Calculations on a Zn atom (neighbours O at 1.86, 1.88 and 1.91 Å; nearest metal Ga at 3.06 Å; 4.62 Å from the defect) at an O vacancy (charge +1; the missing O was bonded to 1 Ga and 2 Zn; nearest metals Ga at 1.8 Å, Zn at 2.6 Å, Zn at 2.8 Å, In at 3.0 Å and Ga at 3.7 Å) in amorphous InGaZnO4 of low density (4.75 g/cm³) with LAK on r²SCAN geometries (remark: a learned potential made the glass; this form is never the stable one in HSE06) yield a s-orbital spin population in the atom's PAW sphere of 0.004 electrons, an on-site p spin magnetisation within the PAW radius of 0.003 electrons and a d-orbital spin population in the atom's PAW sphere of 0.001 electrons.
Calculations on a slab model of the orthorhombic Pbcn Hf0.5Zr0.5O2 (100) surface (free-standing, 5 cation layers) (indexed with a = 4.9 Å, b = 5.7 Å, c = 5.2 Å, alternating Hf/Zr layers, no adsorbates) with PBEsol in Quantum ESPRESSO on r²SCAN+rVV10 geometries (remark: not checked against measurements) yield a specific surface energy (mean of both faces) of 1.86 J m⁻².
With optB88-vdW, we obtain for acetic acid adsorbed on bare C54-TiSi2(001) (associative (non-dissociative) adsorption at 0.64 nm⁻²) (remark: the thin slab distorts; the surface is metastable, as it has a lower form) a d_min(O_ads-Ti_surf) of 2.18 Å.
Calculations on the gas-phase insertion RhH(CO)4 + SiH2 → Rh(SiH3)(CO)4 with PBE0-D3(BJ)//ωB97X-D3(BJ) (remark: the same calculation in ωB97M-V missed its lab check on transition metals' reaction enthalpies) yield a molar reaction enthalpy Δ_rH at T = 298 K of -286.0 kJ mol⁻¹.
With r²SCAN, we obtain for monoclinic (P21/c) ZrO2 where Y and Si occupy 6.25% and 3.12% of the cation sites and compensating vacancies occupy 1.56% of the O sites (fully relaxed Zr29Y2SiO63 supercell, one special quasi-random structure) an average low-frequency dielectric constant at constant strain of 19.6, a lowest eigenvalue of the clamped static dielectric tensor of 16.9, an intermediate principal static κ at fixed strain of 19.7 and a maximum principal value of the clamped static dielectric tensor (constant strain) of 22.2.
With HSE06, we obtain for W on Zn's site in zinc-blende ZnSe (F-43m) (with the pure elements as reservoirs) (remark: a hybrid suits this metal reservoir poorly; not checked against measurements) a formation energy (E_F = E_g/2) of 4.25 eV, a most stable charge state with the Fermi level at midgap of 1 e, a formation energy E_f of the defect with charge +2 for a Fermi level at the top of the valence band of 1.90 eV, a formation energy E_f of the defect with charge +1 for a Fermi level at the top of the valence band of 3.04 eV and a formation energy E_f of the defect with charge 0 for a Fermi level at the top of the valence band of 4.91 eV.
Calculations on the reaction Hf(NMe2)4 → Hf(NMe2)3* + NMe2* (Hf(NMe2)4 = tetrakis(dimethylamido)hafnium) at a full inhibitor layer of butanethiol (bound by BuSH → C4H9S* + ½ H2; 5.6 per nm²) on clean (110) surface of copper (10 Pa gas pressure, 1.08 nm² cell) with transition-state theory on optB88-vdW//r²SCAN+rVV10 (remark: not checked against measurements; a surface atom is drawn up, over an unknown barrier; from a constrained structure, not a true saddle; the inhibitors move aside, over an unknown barrier; with estimated vibrations) yield a decadic logarithm of the rate coefficient in s⁻¹ for reaction out of the adsorbed state at 250 °C of -30.5.
Calculations on OsSi (#221) (Si-rich by 0.2 at.%) with RPBE + dilute-defect thermodynamics (remark: the same calculation in r2SCAN missed its lab check on diffusion in compounds; a lower path may exist) yield a Q_2V,eff at 300 °C (E_f,2V + E_m,2V) of 4.41 eV and an E_a = E_f + E_m for diffusion by the Os interstitial mechanism at 300 °C, effective value of 9.51 eV.